Simulation summary

Within PBEsol, La2CoSiGe (Cm) is found to have a V/N of 21.9 A^3/atom. The (110) surface of Ta2SnO6 (C2/m) (7.1 Å film) was studied in r2SCAN, where its electron affinity χ equals 2.82 eV. Substitutional Li on the Pd site (Li_{Pd}) in Zr₂PdAu₃ intermetallic (P4mm) (1/4 substitution) was studied in HSE06, where its ΔE_sub equals 1.63 eV. Within LDA, the (311) L12 TiPd₃ surface (t_film = 5.8 Å) (remark: doubtful: it includes the strain energy of another functional's geometry) is found to have a surface formation energy of 2.50 J/m2.